DFT results

formula  symmetry  system  functional  result
SrLaMgTaO6  Pc  -  DFT (r2SCAN)  compression modulus 149 GPa
Ti15SiO32  I-4m2  (100) surface, on: cation  r2SCAN+U  adsorption energy E_ads of H2O on a surface metal or metalloid cation -0.94 eV; adsorption energy E_ads of NH3 on a surface metal or metalloid cation -1.16 eV; adsorption energy difference (H2O minus NH3) at a metal or metalloid cation site 0.22 eV
beta-TaON  P21/c  (111) surface  DFT (r2SCAN)  E_surf 1.6 J m⁻²
CuZnScO3  R3m  -  hybrid DFT (HSE06)  cell volume per atom 12 Å³/atom